Within transition-state theory on rev-vdW-DF2//r2SCAN+rVV10, the reaction [C6H5N]H* + AlMe2(OiPr) → [C6H5N]AlMe(OiPr)* + CH4 (AlMe2(OiPr) = isopropoxodimethylaluminium) at a full inhibitor layer of aniline (bound by aniline → C6H6N* + ½ H2; 2.7 per nm²) on W(110) (clean surface) (at a gas pressure of 10 Pa, in a 1.48 nm² simulation cell) (remark: not checked against measurements; with estimated vibrations) is found to have a log10 of the net turnover frequency in s⁻¹ at 150 °C, neglecting competing reactions of -4.3, a log10 of the net turnover frequency in s⁻¹ at 250 °C, neglecting competing reactions of -4.0 and a log10 of the net turnover frequency in s⁻¹ at 350 °C, neglecting competing reactions of -3.8.
The reaction O-H* + Ru(EtCp)(dmpd) → O-Ru(dmpd)* + EtCpH (Ru(EtCp)(dmpd) = (2,4-dimethylpentadienyl)(ethylcyclopentadienyl)ruthenium) on a-Ta₂O₅ with an OH site density of 4.7 sites/nm² (at a gas pressure of 10 Pa, in a 1.27 nm² simulation cell) was studied in transition-state theory on r2SCAN+rVV10 (remark: this method missed its lab check on sticking probabilities; one patch of a glass that a learned potential made; the product can fall back, so it assumes a further step that takes 1 s; the saddle may be that of another motion; the slab has a lower form), where its log10 of the net turnover frequency in s⁻¹ at 150 °C, neglecting competing reactions equals -8.7, its log10 of the net turnover frequency in s⁻¹ at 250 °C, neglecting competing reactions equals -8.2, its log10 of the net turnover frequency in s⁻¹ at 350 °C, neglecting competing reactions equals -6.4 and its log10 of the net turnover frequency in s⁻¹ at 450 °C, neglecting competing reactions equals -5.0.
The reaction Ru(tmm)(CO)3 → Ru(tmm)(CO)2* + CO* (Ru(tmm)(CO)3 = tricarbonyl(trimethylenemethane)ruthenium) at a full inhibitor layer of p-toluidine (bound by toluidine → C7H8N* + ½ H2; 1.9 per nm²), less one molecule per cell, on Ru(0001) (clean surface) (at a gas pressure of 10 Pa, in a 1.57 nm² simulation cell) was studied in transition-state theory on optB88-vdW//r2SCAN+rVV10 (remark: not checked against measurements; an unconfirmed saddle; the product can fall back, so it assumes a further step that takes 1 s; with estimated vibrations), where its log10 of the net turnover frequency in s⁻¹ at 150 °C, neglecting competing reactions equals 2.5, its log10 of the net turnover frequency in s⁻¹ at 250 °C, neglecting competing reactions equals 2.0 and its log10 of the net turnover frequency in s⁻¹ at 350 °C, neglecting competing reactions equals 1.7.
Within transition-state theory on r2SCAN+rVV10, the reaction O-H* + Ru(acac)3 → O-Ru(acac)2* + Hacac (Ru(acac)3 = tris(acetylacetonato)ruthenium) at a full inhibitor layer of acetic acid (bound by AcOH + OH* → C2H3O2* + H2O; 3.4 per nm²), less one molecule per cell, on a-SiO₂ with an OH site density of 4.1 sites/nm² (at a gas pressure of 10 Pa, in a 1.45 nm² simulation cell) (remark: not checked against measurements; crowded by its periodic images; from a constrained structure, not a true saddle; one patch of a glass that a learned potential made; the slab has a lower form; the top may be a constrained point on the way into the layer; with estimated vibrations) is found to have a log10 of the net turnover frequency in s⁻¹ at 150 °C, neglecting competing reactions of -11.2, a log10 of the net turnover frequency in s⁻¹ at 250 °C, neglecting competing reactions of -10.0 and a log10 of the net turnover frequency in s⁻¹ at 350 °C, neglecting competing reactions of -9.2.